Formula  Space group  Case  Theory  Remark  Result
SrCaMg8Ge6  I4/mmm  -  GGA-PBEsol  -  near-Fermi-level density of states (DOS, window half-width ≈ 0.4 eV) 0.215 states/eV per atom; enthalpy of mixing ΔH_mix from the P4/mmm end members SrMg4Ge3 and CaMg4Ge3 1.052 meV atom⁻¹
EuFe2Si2  I4/mmm  Hf substituting for Eu, 1 in 5  r²SCAN  doubtful: it relaxed to a cell whose proportions differ from the given one's by over 8%  near-Fermi-level density of states (DOS, window half-width ≈ 0.4 eV) 1.248 states/eV per atom; degree of spin polarisation around E_F 61.16 %; total spin moment per cell 51.09 μB; maximum local spin moment 6.637 μB
molybdenum chromium platinum nitride Mo2CrPtN  P4/mmm, No. 123  V_N× center, supercell size: 30 atoms  GGA-PBEsol  -  near-Fermi-level density of states (DOS, window half-width ≈ 0.4 eV) 0.915 states/eV per atom; degree of spin polarisation around E_F -1.10 %; total spin moment per cell 3.33 μB; maximum local spin moment 0.989 μB
W3VS7Te  P3m1, No. 156  Sb_W center (site 1 of 3), 1 in every 12 substituted  rVV10  -  near-Fermi-level density of states (DOS, window half-width ≈ 0.4 eV) 0.267 states/eV per atom; degree of spin polarisation around E_F -14.17 %; total spin moment per cell 3.186 μB; maximum local spin moment 0.678 μB
Pt2Ag7  P-62m  -  r²SCAN  -  near-Fermi-level density of states (DOS, window half-width ≈ 0.4 eV) 0.338 states/eV per atom
intermetallic NbCo5Al4  P4/mmm, No. 123  Ni_Co center (site 2 of 3), 1 in every 20 substituted  GGA-PBEsol  -  near-Fermi-level density of states (DOS, window half-width ≈ 0.4 eV) 0.493 states/eV per atom
intermetallic PtPdAl  Pnma, No. 62  -  r2SCAN+SOC  -  near-Fermi-level density of states (DOS, window half-width ≈ 0.4 eV) 0.330 states/eV per atom
Mn5FeGe3  P63/mcm  Co substituting for Mn (11-fold site), 1 in 20  r²SCAN  -  near-Fermi-level density of states (DOS, window half-width ≈ 0.4 eV) 0.563 states/eV per atom; degree of spin polarisation around E_F -41.65 %; total spin moment per cell 74.07 μB; maximum local spin moment 3.589 μB